DFT results

DFT-PBEsol gives W5Mn3 in P4/mmm a density of states within about 0.2 eV of the Fermi level of 1.208 states/eV per atom, a spin polarisation near the Fermi level of 40.79 % and a largest spin moment on one atom of 0.891 μB. DFT-r2SCAN predicts that Co3Ga2In2 in R-3m (+0.75% equibiaxial strain in (10-10)) has a density of states within about 0.2 eV of the Fermi level of 0.850 states/eV per atom, an energy relative to the unstrained cell of 1.123 meV/atom and a mean in-plane stress, positive in tension of 1.776 GPa. r²SCAN+D3(BJ)-ATM gives SrPd2Si2 in P4/nmm (+1.12% shear strain between [001] and [110]) a density of states within about 0.2 eV of the Fermi level of 0.426 states/eV per atom, an energy relative to the unstrained cell of 0.424 meV/atom and a shear stress of 0.668 GPa. DFT (LDA) gives HfTa2Zn3 in P4/mmm a density of states within about 0.2 eV of the Fermi level of 0.466 states/eV per atom. DFT-PBEsol gives WPt5 in P4/mmm a density of states within about 0.2 eV of the Fermi level of 1.200 states/eV per atom. DFT-PBEsol predicts that TaNi2Pd in Pmmn has a density of states within about 0.2 eV of the Fermi level of 0.603 states/eV per atom. DFT-PBEsol gives Ru3Ga2B2 in Cmmm (uniaxially strained by +1.2% along [001]) a density of states within about 0.2 eV of the Fermi level of 0.487 states/eV per atom, an energy relative to the unstrained cell of 1.676 meV/atom and a uniaxial stress, positive in tension of 3.365 GPa. PBEsol+SOC predicts that RuPtAg2Al4 in P4mm has a density of states within about 0.2 eV of the Fermi level of 0.218 states/eV per atom.